First-principles data

Crystal, Symmetry, System, Functional, Remark, Result
hydrogenated amorphous carbon with 36 atomic percent hydrogen (simulated as C₉₆H₅₄), -, "one H2O molecule, diffusion bottleneck of a single cell, 21-atom C ring, center 1.31 Å from the nearest atom of the guest-free host, shortest contact d(H–C) = 1.73 Å", PBE0-D3(BJ) on r2SCAN+rVV10 geometries, "not checked against measurements; the glass is a bond-switching model; for the intact gas, which may also react with the glass", "permeation barrier (highest point on the lowest-barrier path through the glass, relative to the free gas) 0.85 eV; overall diffusion barrier along the optimal minimum-energy path (MEP) through the glass, referenced to the lowest-energy site 1.32 eV"
an O vacancy in a stack of amorphous HfO2 between Pt(111) electrodes, -, "2.1 Å from the electrode's outer plane at interface 1, at a site bonded to 2 Hf + 1 Pt, 9.9×10¹³ per cm²", HSE06, one site in one model; includes a wider rearrangement of the stack; run without spin; only its sign was checked against measurements, electron injection barrier shift (positive = EWF increase) -0.32 eV
Cu, "Fm-3m, cubic", Te substituting for Cu at the unstable stacking fault for 1/2[1-10] slip on (110), r2SCAN, not checked against measurements, "ΔE_seg (site adjacent to the fault plane, nearest position, negative = segregation favored) -0.398 eV"
amorphous indium-zinc oxide (1:1 In:Zn), -, "O atom (bonded to 1 In and 3 Zn at 1.93 to 2.17 Å), non-defective cell, melt-quench realization 3", HSE06 on r2SCAN geometries, "such values missed their lab check; a learned potential made the glass; the sign means little, as η is near 1", ¹⁷O C_Q -2.92 MHz
PH₃ on the clean Ta-terminated (0001) surface of θ-TaN, -, "coverage 1.12 per nm², reacted: split into PH (on Ta) and 2 × H (on Ta), 2 P-H bonds opened", r2SCAN+rVV10, "this method missed its lab check; the surface is metastable, as it has a lower form; other products may be lower", "energy of reactive adsorption from the gas phase, negative for exothermic adsorption -5.81 eV"
reaction AlCpCl2* → AlCl2* + (Cp)* on Al/Co-terminated CoAl(110), -, -, r2SCAN+rVV10//rev-vdW-DF2, the same calculation in rev-vdW-DF2 missed its lab check; the energy of spin polarization is rev-vdW-DF2's; the slab's lower magnetic state isn't used, barrier height from the adsorbed reactant to the transition state 0.75 eV; TS energy vs. gas-phase reactant -2.89 eV
CH3C(C)CH3 adsorbed on Ru(10-15), -, -, optB88-vdW//rev-vdW-DF2, the same calculation in rev-vdW-DF2 missed its lab check, formation energy with CH₄(g) and H₂(g) as reference states 2.34 eV
gaseous GeMe3⁺, -, "singlet, cation of: trimethylgermanium", ωB97X-D3(BJ), -, zero-point vibrational energy 2.972 eV
amorphous 3:1:1 indium-gallium-zinc oxide, -, "In atom (bonded to 6 O; 3.12 Å from the defect) at interstitial H (charge +1; as a hydroxyl; nearest metals In at 2.5 Å, Zn at 2.6 Å, In at 2.8 Å, In at 2.8 Å and Zn at 2.8 Å)", r2SCAN, "not checked against measurements; a learned potential made the glass; includes a lasting rearrangement of the glass; without the cell's charged background, about 0.2 eV higher per unit of positive charge; with the core hole its sign may differ", initial-state ΔBE(In 1s) vs. the In mean in the defect-free film -0.11 eV; initial-state chemical shift of the In 1s XPS binding energy from the same atom's defect-free value -0.09 eV
surface reaction HCN(ads) → CN(ads) + H(ads) on Al/Ni-terminated NiAl(110) initially covered with Al(CH₃) at 7.5 per nm², -, supercell area of 0.94 nm², r2SCAN+rVV10//rev-vdW-DF2, "the same calculation in rev-vdW-DF2 missed its lab check on clean surfaces' barriers; an adsorbed state may be short-lived; the barrier may be too high, as the path starts above the reactants' lowest state; the saddle has no imaginary mode on a rigid slab; the layer rearranges into a higher form than its reference, and a lower one may exist", barrier height from the adsorbed reactant to the transition state 2.09 eV
dissociative electron attachment to gas-phase CHFClBr yielding Br⁻ and CHFCl, -, -, B2GP-PLYP-D3(BJ)//ωB97X-D3(BJ), not checked against measurements, thermochemical threshold E_th(0 K) -0.58 eV
H/Si(001)-(2×1) with rebonded SB-type steps, -, "reaction SiCl2(g) + H* → SiHCl2* (insertion in a surface bond) at a surface Si atom that is rebonded to a step, 4.73 nm² supercell", ωB97M-V//r2SCAN+rVV10, not checked against measurements, energy barrier measured from the adsorbed state 0.93 eV; transition-state energy relative to the separated reactants 0.29 eV; reverse activation energy 2.15 eV; overall energy barrier (largest rise from any state to a later one) 0.93 eV
the aqueous equilibrium [MoO2(HPO4)(OH)(H2O)2]⁻ ⇌ [MoO2(PO4)(OH)(H2O)]²⁻ + H2O + H⁺, -, "ligand, in any protonation state: phosphate", r2SCAN-D4/SMD//B3LYP-D4 with 12 explicit outer waters, the same calculation in ωB97M-V/SMD missed its lab check; the method's mean absolute error on like measurements is 2.6 log units, pK_a at 25 °C 5.0
F-for-O substitution in amorphous In-Ga oxide with 3 In to every 1 Ga, -, "original O-site coordination: 1 Ga + 3 In at 1.95, 2.14, 2.26 and 2.45 Å, respectively", HISS, a learned potential made the glass; not checked against measurements; one site in one model, "ΔE for filling V_O with ½F₂ (q = 0 → +1, E_F = E_CBM, negative if favorable) -4.94 eV; ΔE for filling V_O with ½F₂ (q = +2 → +1, E_F = E_CBM, negative if favorable) -5.06 eV"
elementary step NbBr₅* + * → NbBr₄* + Br* on NbSi₂(10-12) with Si termination, -, -, r2SCAN+rVV10//rev-vdW-DF2, this method puts whole depositions too far uphill, ΔE_r (each adsorbed species calculated separately) -1.09 eV
GaAs, -, "Pt on the Ga site, N↑ − N↓ equivalent to 1 μB at q = 0 and 0 μB at q = -1", HISS + one-dimensional multiphonon theory with HSE06 coupling, "the spin is unsure; a lower electronic state was found; from an extrapolated curve; other routes probably dominate; such values missed their lab check badly, and real capture can be far faster", "hole capture cross-section σ_p at 300 K via direct multiphonon emission, defect charge q = -1 before capture 3e-19 cm²"
surface-hydroxylated m-HfO₂(-111) (2.3 OH_t and 2.3 OH_br per nm²), -, "C atom (bonded to H, C and N; 2.6 Å above the adsorbate-free surface's top heavy atom) of intact adsorbed imidazole, at a coverage of 0.76/nm²", PBEsol ΔSCF on r2SCAN+rVV10 geometries, "its lab check passed, but had no case like this", "C 1s core ionization energy (relative to the vacuum level of the surface with no adsorbate, calibrated using one experimental peak) 291.68 eV"
hydrogen interstitial defect in amorphous In-Ga-Zn oxide of metal composition In:Ga:Zn = 4:2:3, -, "168-atom model no. 3, E_F = E_CBM, chemical potential from ½H₂", HSE06 (relaxed in HSE06), "a learned potential made the glass; the activation energy is too high, to judge by measurements; corrected for the glass's own relaxation", "E_form,min + E_mig (long-range), charge +1 0.13 eV"
anatase-phase TiO₂ in which 1 Ba and 2 Ta replace Ti atoms in a cell of 8 formula units, -, "lowest in energy of the arrangements tried, cell shape and volume relaxed, space group P2, parent anatase cell axes with a ≤ b", r2SCAN+rVV10, not checked against measurements; includes local shifts around the defects, "average polar displacement of Ti along a 0.015 angstrom; average polar displacement of Ti along b 0.015 angstrom; mean Ti polar displacement along the c axis 0.000 angstrom; ionic polarisation (point-charge model, formal valences) 5.8 μC cm⁻²"
electron-attachment-induced OH loss from gas-phase WO(OH)₂ giving WO(OH)⁻, -, -, ωB97M-V//ωB97X-D3(BJ), not checked against measurements; a ground state's spin is unsure, thermochemical threshold E_th(0 K) 3.82 eV
amorphous gallium-zinc oxide (2:1 Ga:Zn), -, "O atom (bonded to 2 Ga and 1 Zn; 3.42 Å from the defect) at an O vacancy holding one H (charge -1; as H on metal; the missing O was bonded to 2 Ga and 1 Zn; nearest metals Ga at 1.4 Å, Zn at 1.5 Å, Ga at 2.1 Å, Zn at 3.1 Å and Ga at 3.3 Å)", r2SCAN, "not checked against measurements; a learned potential made the glass; metals trap two of the electrons, and in HSE06 such forms are almost never as stable as charge +1; without the cell's charged background, about 0.2 eV higher per unit of positive charge; with the core hole its sign may differ", initial-state ΔBE(O 1s) vs. the O mean in the defect-free film 0.13 eV; initial-state chemical shift of the O 1s XPS binding energy from the same atom's defect-free value -0.17 eV
amorphous 5:1:6 indium-gallium-zinc oxide, -, "In atom (bonded to 5 O; 2.63 Å from the defect) at interstitial H (charge -1; as a hydroxyl; nearest metals Zn at 2.5 Å, In at 2.6 Å, In at 2.6 Å, Ga at 2.7 Å and Zn at 2.9 Å)", HSE06 on r2SCAN geometries, "such values missed their lab check, which had only other elements; a learned potential made the glass; it may ionize in a larger cell; metals trap two of the electrons, and in HSE06 such forms are almost never as stable as charge +1; the sign means little, as η is near 1", indium-115 quadrupolar coupling C_Q 149 MHz
BaTiO₃(001) thin-film capacitor (polar tetragonal P4mm phase) with O-terminated RuO₂(110) electrodes at zero bias (short circuit), -, "11 cation planes thick, ending in TiO2, rutile RuO2 strained to fit the film, abrupt single-domain model", RPBE on r2SCAN+rVV10 geometries, the same calculation in r2SCAN+rVV10 missed its lab check; sensitive to spin; includes any change in the interface's bonding, ΔΦ_B for electrons (P away from electrode − P toward electrode) 0.04 eV
polar Pca2₁ Hf₀.₅Zr₀.₅O₂ containing Mg on 3.12% of cation sites together with compensating O-site vacancies on 1.56% of O sites, -, "zero pressure, one Zr₁₆Hf₁₅MgO₆₃ SQS", r2SCAN, not checked against measurements, lattice constant a 5.258 angstrom; b-axis length 5.049 angstrom; cell length c 5.089 angstrom
amorphous 2:1:2 indium-gallium-zinc oxide, -, "O atom (bonded to 2 In and 2 Zn; 2.64 Å from the defect) at an O vacancy (charge +2; the missing O was bonded to 3 In; nearest metals In at 2.2 Å, In at 2.9 Å, In at 3.0 Å, Zn at 3.1 Å and Ga at 3.6 Å)", HSE06 on r2SCAN geometries, such values missed their lab check; a learned potential made the glass, ¹⁷O C_Q 3.13 MHz
clean tungsten (110) surface, -, "ordered monolayer of the thiol C12H23F3S (R-SH → RS* + ½ H2, R = 12,12,12-trifluorododecyl), coverage 4.72 molecules nm⁻², 1 per surface cell", rev-vdW-DF2, this kind of calculation missed its lab check; such tilts were far too large, chain tilt with respect to the substrate normal 34 degrees
the gas-phase reaction SeCl(NHtBu) → SeCl + NHtBu, -, -, ωB97M-V//PBE0-D3(BJ), not checked against measurements, "DH_298 (bond dissociation enthalpy) 246.2 kJ mol⁻¹; free energy change ΔG for the reaction at 298 K, 1 bar 196 kJ mol⁻¹; free energy change ΔG for the reaction at 500 K, 1 bar 161 kJ mol⁻¹; free energy change ΔG for the reaction at 700 K, 1 bar 125 kJ mol⁻¹"
Ir, "Fm-3m, cubic", "freestanding 2.31-nm-thick (100)-oriented thin film, number of atomic layers N = 12", RPBE on rescaled r2SCAN geometries, -, N(E_F) 1.06 states/(eV atom)
amorphous Al₂O₃ at 7.2 OH per nm² with surface O-MoOCl₃* formed via O-H* + MoOCl₄ → O-MoOCl₃* + HCl, -, "reaction MoOCl3* + H2 → MoHCl3(OH)*, 1.11 nm² surface unit cell, gas-phase pressure of 10 Pa", transition-state theory on optB88-vdW//r2SCAN+rVV10, not checked against measurements; one patch of a glass that a learned potential made; the slab has a lower form; with estimated vibrations, log10[k(250 °C)/s⁻¹] for the adsorbed precursor state reacting -7.4
gas-phase dissociative ionization e⁻ + CrO2HEt → CrO2H⁺ (rearranged) + C2H5 + 2 e⁻, -, -, ωB97M-V//ωB97X-D3(BJ), "not checked against measurements; unsure, as CCSD(T) disagrees; the double hybrid and the other functionals disagree", thermochemical threshold E_th(0 K) 9.25 eV
isolated He⁰–Ti⁰ atom pair, -, "lowest electronic state found, relative to the separated-atom limit", scalar-relativistic PBE0, not checked against measurements, potential energy of interaction with the atoms 0.6 Å apart 76.30 eV; potential energy of interaction with the atoms 0.7 Å apart 48.21 eV; potential energy of interaction with the atoms 0.8 Å apart 31.55 eV; potential energy of interaction with the atoms 0.9 Å apart 20.76 eV; potential energy of interaction with the atoms 1 Å apart 13.55 eV; potential energy of interaction with the atoms 1.1 Å apart 8.764 eV
"NH₃ on Pt(111) precovered with 0.25 ML O in fcc sites, (2×2) cell", -, "molecular adsorption, coverage 0.94 nm⁻²", r2SCAN+rVV10, -, deformation energy of the surface 0.08 eV; molecular deformation energy on adsorption 0.01 eV; interaction energy of the strained adsorbate and surface in the distortion/interaction analysis -1.49 eV; E_c^nl contribution to E_ads -0.22 eV; ΔE_ZPE on adsorption 0.14 eV; highest normal-mode wavenumber of the adsorbate in the harmonic approximation 3531 cm^-1